Simulation summary

When NaAg3SnTe4 [P-43m] is calculated with DFT-PBEsol, the atomic volume is 33 Å³/atom.
When GaZnTiZr [No. 119] ((001) biaxial strain, ε = -3.6%) is calculated with v2-sregTM, the density of states within about 0.2 eV of the Fermi energy is 0.770 states/eV per atom and the average vF is 3.769 10⁵ m/s.
When NiTa3Ge2Si2 [No. 25] is calculated with DFT-r2SCAN, the D_calc is 10.79 g/cm^3, the mean nearest-neighbour distance is 2.542 angstrom, the lattice parameter a is 3.158 angstrom, the lattice parameter b is 7.787 angstrom, the lattice constant c is 5.027 angstrom and the average first-shell bond length around the Ta site is 2.834 angstrom.
When MnTl2SiS4 [No. 121] is calculated with DFT-HSE06, the electron band mass is 0.30 m0.
We ran PET-OMat-S (machine-learned potential) on AlCu5Ni6 [No. 71] and found that its arithmetic mean of the Voigt and Reuss shear moduli is 64.58 GPa, its Young's modulus (Voigt–Reuss–Hill average) is 172.4 GPa, its Poisson's ratio (Hill) is 0.335, its polycrystalline longitudinal sound velocity is 5.521 km s⁻¹, its polycrystalline transverse sound velocity is 2.752 km s⁻¹ and its ΘD (elastic) is 409.6 K.
We ran DFT-PBEsol on Pb5Sn2Si [No. 25] and found that its formation energy per atom is 0.3 eV atom⁻¹.
When ilmenite-type SnCaO3 ((0001) in-plane biaxial strain of -4.5%, no out-of-plane cell relaxation) is calculated with TASK (remark: doubtful), the direction-averaged hole mass mh (harmonic mean) is 2.641 m0.
When TiPt7 [I4/mmm] is calculated with MACE-MPA-0 (machine-learned potential), the formation energy per atom is -0.5 eV atom⁻¹.
When Al2AgCo [No. 225] (external pressure of 7.5 GPa) is calculated with DFT-r2SCAN, the density of states within about 0.2 eV of the Fermi energy is 0.535 states/eV per atom and the average vF is 5.515 10⁵ m/s.
When TaNbCo4 [P63mc] is calculated with HSE12s, the density of states within about 0.4 eV of the Fermi energy is 0.414 states/eV per atom, the spin polarization P close to the Fermi level is 12.50 % and the largest local magnetic moment (spin contribution) is 2.324 Bohr magnetons.
We ran BEEF-vdW on C16H22Br6F2N2Si [No. 2] and found that its electron band mass is 2.29 m0.
We ran DFT-r2SCAN on MoTaAsP [No. 44] and found that its density of states within about 0.2 eV of the Fermi energy is 0.357 states/eV per atom and its average vF is 5.045 10⁵ m/s.